Calculated properties

When rutile TiO2 with 4 V for Ti and 1 Ti vacancy in 12 formula units (lowest arrangement found, stress-free, space group P1) is calculated with r2SCAN+rVV10 (remark: not checked against measurements; another form of the cell is lower in this method), the effective coordination number of V is 4.1, the maximum deviation of vanadium from its ideal crystallographic position is 0.31 angstrom and the maximum deviation of oxygen from its ideal crystallographic position is 0.26 angstrom.